Simulation summary

Compound  Symmetry  Method  Result
monoclinic FeH2P3O10  P21/c, #14  r2SCAN+U  energy above hull 0.0 meV/atom; density 2.76 g/cm³
orthorhombic Ba2Ga3Ge  Fmmm, #69  DFT (r2SCAN)  electrons per atom (filled shells, Ge 4s) 1.4; band centre from the Fermi level (filled shells, Ge 4s) -8.45 eV; electrons per atom (filled shells, Ge 4p) 3.3; band centre from the Fermi level (filled shells, Ge 4p) -2.29 eV